Calculated properties

At the HSE06 level, an atomically thin sheet of ordered Cd₀.₅Mg₀.₅Cl₂ (+0.8% in-plane biaxial strain) shows an ionization energy of 8.94 eV.
At the PBEsol level, a sheet of BO2N (remark: doubtful) shows an ionization energy of 7.52 eV.
At the PBE0@PBE level, an atomically thin sheet of GaSBr (+1% in-plane biaxial strain) shows an ionization energy of 7.40 eV.
According to PW91, an atomically thin sheet of indium(I) chloride has an ionization energy of 5.18 eV.
At the PBEsol level, a sheet of WTe2 (+1% biaxial strain in its plane) shows an ionization energy of 4.79 eV.
According to PBEsol, an atomically thin sheet of BiSbSTe₂ (remark: doubtful) has an ionization energy of 4.97 eV.
At the AM05 level, an atomically thin sheet of GaSbBr₆ (+3% in-plane biaxial strain) shows an ionization energy of 6.60 eV.
According to BLYP, an atomically thin sheet of SnPtS₄ (+2% uniaxial strain along the shortest lattice vector) has an ionization energy of 6.10 eV.